Simulation summary

formula; symmetry; case; theory; remark; surface energy [J/m2]
Cd5SeTe4; Imm2, #44; (010) slab, 11.3 Å thick film; HSE; -; 0.26
BiInSe3; Pnma, #62; (100) slab, 9.8 Å thick film; r²SCAN; -; 0.30
Ge4Hf4Ni; C2/m, #12; (110) slab, 6.9 Å thick film; PET-OMat-S (machine-learned potential); -; 1.88
Au3Rh2Zn4; P-3m1, #164; (10-10) slab, 11.1 Å thick film; vdW-DF3-opt1; doubtful: it includes the strain energy of another functional's geometry; 1.69
Hf2Nb2Zn; I4/mmm, #139; (101) slab, 9.8 Å thick film; r²SCAN; -; 2.36
Ti3TaMn2; P4/mmm; (101) surface, 11.3 Å film; MACE-MPA-0 (machine-learned potential); -; 2.18
FInO3Se; P2_1/m, #11; (010) slab, 10.2 Å thick film; SevenNet-0 (machine-learned potential); -; 0.23
CaGa4Ti2; I4/mmm, #139; (100) slab, 6.8 Å thick film; DFT-LDA; doubtful: it includes the strain energy of another functional's geometry; 1.66
BCo3; Pnma, #62; (100) slab, 5.1 Å thick film; r2SCAN+rVV10; doubtful: it includes the strain energy of another functional's geometry; 3.19
Sc2ZrO; P63/mmc; (11-20) surface, 6.3 Å film; MACE-MPA-0 (machine-learned potential); -; 1.42
Mn5Ir; P-62m; (10-10) surface, 11.3 Å film; DFT-LDA; doubtful: it includes the strain energy of another functional's geometry; 4.02
GaO4Rh; I4_1md, #109; (110) slab, 11.2 Å thick film; DFT-LDA; doubtful: it includes the strain energy of another functional's geometry; 1.67